r²SCAN+rVV10 run on Mo(110) (clean surface), W atom (bonded to O and 4 Cl, and to 4 Mo of the surface) of intact adsorbed WOCl4, areal coverage of 0.89 per square nanometer (remark: partly dissociated, with a bond stretched by over 18%; at best metastable, as a reacted form is lower) finished: internuclear distance of the tungsten-oxygen bond = 2.10 Å, shortest W-Cl bond distance = 2.35 Å, longest W-Cl bond distance = 2.56 Å, smallest r(W–Mo) to a substrate atom = 2.52 Å, maximum W–Mo bond distance to the substrate = 2.93 Å, Δz above the uppermost heavy atom of the adsorbate-free surface = 2.0 Å